formula  space group  case  method  remark  result
triclinic ordered GeSe0.75S0.25  P-1  C_i defect, atomically ordered alloy  r²SCAN+rVV10  the spin is unsure; a lower state may be missing  number of unpaired spins in charge state +2 0.0; number of unpaired spins in charge state +1 1; number of unpaired spins in charge state 0 0.0; number of unpaired spins in charge state -1 1; number of unpaired spins in charge state -2 0.0; local magnetic moment on the C atom in charge state +1, within its PAW sphere 0.15 Bohr magnetons
tetragonal BaTiO3  -  F_i defect  r2SCAN  the perfect host is probably unstable at 0 K; the spin is unsure; a lower state may be missing  number of unpaired spins in charge state +1 0.0; number of unpaired spins in charge state -1 0.0
ScAl7N8  Cm  interstitial As, an ordered alloy  r2SCAN  the spin is unsure; a lower state may be missing; the guest may have taken a host atom's site  number of unpaired spins in charge state -3 0.0
monoclinic HfO2  -  Cr_i defect  r2SCAN  a lower state may be missing  number of unpaired spins in charge state -2 2; local magnetic moment on the Cr atom in charge state +5, within its PAW sphere 0.98 Bohr magnetons; local magnetic moment on the Cr atom in charge state +4, within its PAW sphere 1.77 Bohr magnetons; local magnetic moment on the Cr atom in charge state +3, within its PAW sphere 2.50 Bohr magnetons; local magnetic moment on the Cr atom in charge state +2, within its PAW sphere 3.14 Bohr magnetons; local magnetic moment on the Cr atom in charge state +1, within its PAW sphere 2.50 Bohr magnetons
2H-AlN  -  Ru_i defect  r2SCAN  the spin is unsure; a lower state may be missing  number of unpaired spins in charge state +3 1; number of unpaired spins in charge state +2 0.0; number of unpaired spins in charge state +1 1; number of unpaired spins in charge state 0 2; number of unpaired spins in charge state -1 1; number of unpaired spins in charge state -2 0.0
beta-Ga2O3  C2/m  interstitial Cu  r2SCAN  the spin is unsure; a lower state may be missing  number of unpaired spins in charge state +3 2; number of unpaired spins in charge state +2 1; number of unpaired spins in charge state +1 0.0; local magnetic moment on the Cu atom in charge state +3, within its PAW sphere 0.91 Bohr magnetons; local magnetic moment on the Cu atom in charge state +2, within its PAW sphere 0.59 Bohr magnetons
periclase (MgO)  -  Co_Mg defect  r2SCAN  -  number of unpaired spins in charge state +2 1; number of unpaired spins in charge state +1 0.0; number of unpaired spins in charge state 0 3; number of unpaired spins in charge state -1 2; local magnetic moment on the Co atom in charge state +2, within its PAW sphere 0.95 Bohr magnetons; local magnetic moment on the Co atom in charge state 0, within its PAW sphere 2.64 Bohr magnetons
BN  F-43m  interstitial C  r2SCAN  the spin is unsure; a lower state may be missing  number of unpaired spins in charge state +2 0.0; number of unpaired spins in charge state +1 1; number of unpaired spins in charge state 0 0.0; number of unpaired spins in charge state -1 1; number of unpaired spins in charge state -2 0.0; local magnetic moment on the C atom in charge state +1, within its PAW sphere 0.06 Bohr magnetons